Computed values

1. Nb1 Rh3 Ti2(110) (space group P4/mmm, tetragonal), 6.2 Å film: HSE (remark: doubtful: it includes the strain energy of another functional's geometry) surface energy 2.13 J/m2
2. Au3 Mg2 Ti1(101) (space group P4/mmm, tetragonal), 9.1 Å film: r²SCAN surface energy 1.30 J/m2
3. Ag1 Mo1 Pt2(110) (space group P4/mmm, tetragonal), 3.9 Å film: EAM (force field) surface energy 2.02 J/m2
4. Ta2SnO6 (space group C2/m), (110) surface, 10.6 Å film: HSE surface energy 0.51 J/m2
5. Cr1 Mo4 V8(110) (space group C2/m, monoclinic), 7.6 Å film: r2SCAN+rVV10 surface energy 3.48 J/m2
6. Al1 Ga2 Sb3(100) (space group Cmc2<sub>1</sub>, orthorhombic), 13.0 Å film: r²SCAN surface energy 0.48 J/m2
7. V1 W8(110) (space group I4/mmm, tetragonal), 6.6 Å film: GGA-PBEsol surface energy 3.61 J/m2
8. CoGa2Al6 (space group P-62m), (10-10) surface, 11.8 Å film: HSE03 (remark: doubtful: it includes the strain energy of another functional's geometry) surface energy 0.97 J/m2
9. In1 S1 Se1 Zr1(11-20) (space group R3m, rhombohedral), 5.4 Å film: GGA-PBEsol surface energy 0.67 J/m2
10. P1 Sr2(11-20) (space group R-3m, rhombohedral), 6.7 Å film: HISS (remark: doubtful: it includes the strain energy of another functional's geometry) surface energy 0.64 J/m2
11. Ge1 La6 S2 Te3(010) (space group C2/m, monoclinic), 6.4 Å film: SevenNet-l3i5 (machine-learned potential) surface energy 0.58 J/m2
12. dihafnium sulfide(11-20) (space group P-3m1, trigonal), 6.8 Å film: r²SCAN surface energy 1.88 J/m2
13. CsRbPdSe2 (space group Imm2), (100) surface, 3.8 Å film: HISS (remark: doubtful: it includes the strain energy of another functional's geometry) surface energy 0.46 J/m2
14. Pd2 Rh1 V2(001) (space group I4/mmm, tetragonal), 9.4 Å film: HSE (remark: doubtful: it includes the strain energy of another functional's geometry) surface energy 1.10 J/m2
15. Cd4HgS3Te2 (space group Cm), (010) surface, 8.6 Å film: HSE surface energy 0.25 J/m2
16. LaCu2P2 (space group I4/mmm), (100) surface, 5.8 Å film: GGA-PBEsol surface energy 1.45 J/m2